Ga$_{2}$Mn$_{2}$YC [P4/mmm], uniaxial strain ∥ [100]: -3%, transverse dimensions constant by HISS -> total magnetic moment per atom 1.01 μB/atom
Sc2ZrCo3 [P4/mmm] by DFT-r2SCAN -> total magnetic moment per atom 0.23 μB/atom
CrSc$_{2}$N$_{3}$ [I4/mmm], constrained to the Sc$_{2}$TiN$_{3}$ lattice by r2SCAN+rVV10 -> total magnetic moment per atom 0.50 μB/atom
Co$_{4}$AgNb [F$\bar{4}$3m], constrained to the NbAgCu$_{4}$ lattice by DFT-PBEsol -> total magnetic moment per atom 0.67 μB/atom
trimanganese silicide (Mn$_{3}$Si) [Fm$\bar{3}$m], ε_[001] = -3.6%, uniaxial by AM05+SOC -> total magnetic moment per atom 0.30 μB/atom
V$_{3}$WS$_{8}$ [P$\bar{6}$m2] by DFT-r2SCAN -> total magnetic moment per atom 0.24 μB/atom
CrGa2S4 [P-3m1] by DFT-r2SCAN -> total magnetic moment per atom 0.56 μB/atom
MoCs$_{2}$OBr$_{5}$ [I4mm], constrained to the Cs$_{2}$MoOCl$_{5}$ lattice by DFT-r2SCAN -> total magnetic moment per atom 0.11 μB/atom
V$_{2}$SSe$_{2}$Te [P3m1] by rVV10 -> total magnetic moment per atom 0.33 μB/atom
Fe$_{2}$ErSi$_{2}$ [I4/mmm], (001) in-plane biaxial strain of +2% by WC -> total magnetic moment per atom 0.59 μB/atom
VTiS$_{2}$Te$_{2}$ [P$\bar{6}$m2] by DFT-HSE06 -> total magnetic moment per atom 0.17 μB/atom
Mg2VI6 [P-31m] by DSH -> total magnetic moment per atom 0.33 μB/atom
Ba2SrMn2O8 [R-3m], +1.5% biaxial strain in the (0001) plane by DFT-r2SCAN -> total magnetic moment per atom 0.31 μB/atom
Ir$_{3}$CoW$_{2}$ [R$\bar{3}$m] by MS-PBEl (remark: not the ground state) -> total magnetic moment per atom 0.31 μB/atom
NiRhMo [P6$_{3}$/mmc], constrained to the TaRhNi lattice by DFT-PBEsol -> total magnetic moment per atom 0.26 μB/atom
RuRh4Co5 [P4/mmm] by DFT-PBEsol (remark: doubtful: it relaxed to a cell whose proportions differ from the given one's by over 8%) -> total magnetic moment per atom 1.22 μB/atom